reaction Ru(cymene)(chd)* → Ru(cyclo[CH2CHCHCHCHCH])(cymene)* + H* on Ru(0001) precovered with 7.5 O per nm², 1.59 nm² cell, chd: 1,3-cyclohexadiene, cymene: p-cymene by RPBE//rev-vdW-DF2 (remark: includes a transfer of charge that depends on the cell, and is probably overstated) => activation barrier from the adsorbed reactant 1.34 eV
cyclo[CH$_{2}$CH$_{2}$CH$_{2}$CHCH]* + * → cyclo[CH$_{2}$CH$_{2}$CHCHCH]* + H* on RuAl(110) (Al/Ru-terminated) by r²SCAN+rVV10//rev-vdW-DF2 (remark: the same calculation in rev-vdW-DF2 missed its lab check; the slab's lower magnetic state isn't used) => activation barrier from the adsorbed reactant 0.27 eV, energy of the transition state relative to the gas-phase reactant -1.31 eV
the reaction MoOCl3* → MoOCl2* + Cl* on Mo(110) precovered with 10.7 CO per nm², 1.12 nm² cell by optB88-vdW//rev-vdW-DF2 (remark: the same calculation in rev-vdW-DF2 missed its lab check on clean surfaces' barriers; an adsorbed state may be short-lived; it may split as it lands; the saddle has no imaginary mode on a rigid slab; the top lies below the separated reactants or products) => activation barrier from the adsorbed reactant -0.07 eV
bond scission of adsorbed CH$_{3}$CHCH that gives CH$_{3}$CCH* and H* on iridium (100) by r²SCAN+rVV10//rev-vdW-DF2 (remark: the same calculation in rev-vdW-DF2 missed its lab check) => activation barrier from the adsorbed reactant 0.05 eV
reaction Rh(EtCp)(cod)* → Rh(EtCp)* + cod* on Rh(211) precovered with 1.1 (EtCp) per nm², 1.78 nm² cell, cod: 1,5-cyclooctadiene by RPBE//rev-vdW-DF2 (remark: an adsorbate's ring lies on the surface, and has nearly left its metal; DFT didn't follow the whole path; the reactant is unbound in this method, so this means little) => activation barrier from the adsorbed reactant 1.01 eV
the reaction CH3CH2CH2C* → CH3CH2CHC* + H* on Ni/Si-terminated NiSi(010) (axes b < a < c) by rev-vdW-DF2 (remark: this method missed its lab check) => activation barrier from the adsorbed reactant 0.57 eV
reaction AlI* → Al* + I* on Al-terminated D023-ZrAl3(110) by r²SCAN+rVV10//rev-vdW-DF2 (remark: the same calculation in rev-vdW-DF2 missed its lab check) => activation barrier from the adsorbed reactant 0.29 eV, energy of the transition state relative to the gas-phase reactant -2.19 eV
AlHF* → AlH* + F* on the Al-terminated Ni$_{2}$Al$_{3}$(10$\bar{1}$1) surface by RPBE//rev-vdW-DF2 => activation barrier from the adsorbed reactant 0.39 eV